- Bi<sub>2</sub>O<sub>4</sub>F (C2/c): r²SCAN+rVV10 net spin moment 0.00 μ_B/atom
- RbCuHfS<sub>3</sub> (Cmcm), temperature: 900, bands: hse06, carriers: electrons, doping: 19: AMSET without the carriers' screening of phonons (r²SCAN's bands fitted to HSE06's, with spin-orbit coupling) AMSET thermopower at n = 10¹⁹ cm⁻³ and T = 900 K -519 μV K⁻¹, peak n-type thermoelectric power factor S²σ at 900 K from AMSET 8.0 μW/(cm K²), peak n-type thermoelectric power factor S²σ at 900 K along the most favorable axis, from AMSET 23.4 μW/(cm K²), AMSET n-type PF_best/PF_worst at 900 K and the optimal doping for the best axis 888.3, maximum n-type thermoelectric figure of merit at 900 K for an assumed κ<sub>L</sub> 0.52
- Na<sub>2</sub>SnGeI<sub>3</sub>Br<sub>3</sub> (R3), (01-12) surface: r²SCAN+rVV10 surface energy 0.21 J/m^2
- Pt<sub>6</sub>AsS<sub>11</sub> (P2/m): r2SCAN net spin moment 0.00 μ_B/atom
- BiIn3Te4 (I4/mmm), (105) surface: r²SCAN+rVV10 E<sub>vac</sub> − E<sub>F</sub> 4.31 eV
- Cd<sub>3</sub>Ga<sub>2</sub>Si<sub>2</sub>P<sub>4</sub>S<sub>4</sub> (P-4): r2SCAN mass per unit volume 3.94 g/cm3, decomposition energy (negative if stable) 18 meV/atom, energy of cohesion 3.48 eV per atom
- La<sub>3</sub>Pt<sub>4</sub> (R-3): r2SCAN V/N 23.3 Å³/atom
- SmInS3 (Pnma): HSE06+D3 mass per unit volume 5.59 g/cm3, decomposition energy (negative if stable) 42 meV/atom; vs experiment: SmInS3 (orthorhombic, Pbam): density 5.04 g/cm³ (X-ray density)
- PaTa<sub>2</sub>B<sub>3</sub>O<sub>12</sub> (C2/c): r²SCAN, from the elastic constants longitudinal elastic wave velocity of the polycrystalline aggregate 7.47 km s⁻¹, polycrystalline transverse sound velocity 4.07 km s⁻¹, Debye temperature θ<sub>D</sub> calculated from elastic constants 629 K
- Pa<sub>2</sub>CBi (R-3m): r2SCAN formation energy per atom -0.39 eV per atom
- pyrochlore Gd<sub>2</sub>Mn<sub>2</sub>O<sub>7</sub>, (331) surface: r2SCAN (remark: may be polar) surface energy 1.39 J/m^2
- CsInSb<sub>4</sub> (Pnma), temperature: 600, bands: hse06, carriers: electrons, doping: 19: strained cells' levels (r²SCAN, without spin-orbit coupling) deformation potential constant E<sub>1</sub> for electrons 3.5 eV